We ran HISS on N_O near the a-HfO2/a-InGaZn4O7 interface (0.5 Å into the amorphous InGaZn4O7 from interface 1) (remark: one site in one model; shallow levels aren't counted; the defect moves or rebonds away from this site; a more oxidized form may be more stable; its depth differs with its charge) and found that its thermodynamically stable charge state with E_F at the valence band maximum of amorphous InGaZn4O7 is 5 e.
We ran HSE06 on O interstitial near the amorphous Al2O3/amorphous InGaZn4O7 interface (5.7 Å into the amorphous InGaZn4O7 from interface 1, bonded to 1 Ga + 2 Zn at charge +1, bonded to 3 Ga at charge -2) (remark: one site in one model; shallow levels aren't counted; includes a wider rearrangement of the stack; the defect moves or rebonds away from this site; its depth differs with its charge) and found that its thermodynamically stable charge state with E_F at the valence band maximum of amorphous InGaZn4O7 is 1 e and its q(E_F = E_CBM), a-InGaZn4O7 is -2 e.